Simulation summary

At the r2SCAN meta-GGA level, a Hf3Ni4Ge4(121) slab (Immm, #71) (remark: on (121), with the saddle 0.61 eV below the gas) shows a barrier to splitting gaseous NH3 in r2SCAN of 0.00 eV.
According to r2SCAN meta-GGA, a La4Sb2O(001) slab (I4/mmm, #139) (remark: on (001), N next to La, H to La and Sb) has a barrier to splitting gaseous NH3 in r2SCAN of 0.51 eV, a barrier to splitting adsorbed NH3 in r2SCAN of 1.37 eV and a transition-state energy for splitting NH3 in r2SCAN of 0.514 eV.
According to r2SCAN meta-GGA, a Ca3MgO(100) slab (Pm-3m, #221) (remark: on the Ca2O side of (100), with the saddle 0.06 eV below the gas) has a barrier to splitting gaseous NH3 in r2SCAN of 0.00 eV.
According to r2SCAN meta-GGA, a TiV2N(110) slab (P4/nmm, #129) (remark: on (110), with the saddle 0.43 eV below the gas) has a barrier to splitting gaseous NH3 in r2SCAN of 0.00 eV.